DFT results

Calculations on AgAl7 (Cmmm) with r²SCAN+D3(BJ)+SOC yield a DOS within ~0.2 eV of EF of 0.302 states/eV per atom.
With HSE06, we obtain for Ag4BaGe2Si2Sr (Amm2) (+4.5% biaxial strain in the (001) plane, other dimensions held) a DOS within ~0.2 eV of EF of 0.314 states/eV per atom, a total energy per atom referenced to zero strain of 34.48 meV atom⁻¹ and an average in-plane normal stress (+ tensile, − compressive) of 5.043 GPa.
Calculations on HfMnRu2 (P4/mmm) with AM05 yield a DOS within ~0.2 eV of EF of 0.536 states/eV per atom, an average Fermi velocity of 4.282 10⁵ m/s, a spin polarisation of the electronic states near the Fermi level of 54.56 % and a largest local magnetic moment (spin contribution) of 3.199 Bohr magnetons.
Calculations on RuNi2Cu (P-6m2) with PBEsol yield a DOS within ~0.2 eV of EF of 1.094 states/eV per atom, an average Fermi velocity of 3.153 10⁵ m/s, a G_Hill of 94.87 GPa, an aggregate Young's modulus Y (VRH) of 250.4 GPa, a stiffness matrix element C11 of 379.5 GPa and a stiffness matrix element C12 of 169.9 GPa.
Calculations on CuLaPdZn (R3m) with LDA yield a DOS within ~0.2 eV of EF of 0.621 states/eV per atom and an average Fermi velocity of 4.847 10⁵ m/s.
With PBEsol, we obtain for TiIrZn2 (F-43m) a DOS within ~0.2 eV of EF of 0.773 states/eV per atom, an average Fermi velocity of 3.185 10⁵ m/s, a G_Hill of 33.29 GPa, an aggregate Young's modulus Y (VRH) of 94.00 GPa, a stiffness matrix element C11 of 184.9 GPa and a stiffness matrix element C12 of 174.1 GPa.
Calculations on Ta2Ti2GeSi (P4mm) with LAK yield a DOS within ~0.2 eV of EF of 0.548 states/eV per atom.
With r2SCAN, we obtain for MgHfIr2 (Fm-3m) a DOS within ~0.2 eV of EF of 0.065 states/eV per atom.